| Crystal | Symmetry | System | Functional | Result |
|---|---|---|---|---|
| CsAuS2 | Cmcm | - | LDA | conduction-band effective mass 0.68 m_0 |
| Ti3C2As | P63/mmc | - | PBEsol | atomic volume 11.9 A^3/atom |
| KBiHf$_2$O$_6$ | Amm2, orthorhombic | - | r2SCAN | atomic volume 14.0 A^3/atom |
| Al$_4$PAsSb$_2$ | Amm2, orthorhombic | at 1 GPa | HSE06 | computed min. direct gap 1.286 eV |